[r²SCAN on r²SCAN+rVV10 geometries] free-standing (01-11) film of 6 cation layers cut from hexagonal (P-3m1) La2O3, hkl for a 3.9 × 3.9 × 6.1 Å cell, 2×1 in-plane cell, +3 H2O per face per 55 Å² (remark: not checked against measurements): energy relative to the bulk hexagonal (P-3m1) phase and free H2O at 0 K = -113.8 meV per cation